the aqueous cleavage of the Hf-O bond of Hf(OH)3-OZr(OH)3 (a cluster model of doped or mixed HfO2) by OH⁻, 3 further explicit waters, etchant at 1 mol/L, hydrolysis / LC-ωPBE-D3(BJ)/SMD//B3LYP-D4 (remark: this method missed its lab check; includes the metal's uptake of water; the metal may hold too few waters; forms with a further bridge, which can be much lower, were left out) / Gibbs energy of the reactant complex relative to the separated reactants (25 °C) -101.8 kJ/mol / Gibbs energy of the transition state relative to the separated reactants (Hf-O breaks, 25 °C) -49.3 kJ/mol / Gibbs energy of the product complex relative to the separated reactants (25 °C) -76.9 kJ/mol
hydrolysis of the Si–N bond in the SiCN cluster model Si(NH2)3-N(CH3)2 by H2O in aqueous solution, associative route in pure H₂O, 3 explicit waters in addition to the reactants / ωB97M-V/C-PCM//B3LYP-D4 (remark: this method missed its lab check) / Gibbs energy of the reactant complex relative to the separated reactants (25 °C) 21.6 kJ/mol / Gibbs energy of the first transition state relative to the separated reactants (Si-O forms, 25 °C) 65.8 kJ/mol / Gibbs energy of the intermediate relative to the separated reactants (adduct, 25 °C) 2.4 kJ/mol / Gibbs energy of the second transition state relative to the separated reactants (Si-N breaks, 25 °C) -0.2 kJ/mol / Gibbs energy of the product complex relative to the separated reactants (25 °C) -30.9 kJ/mol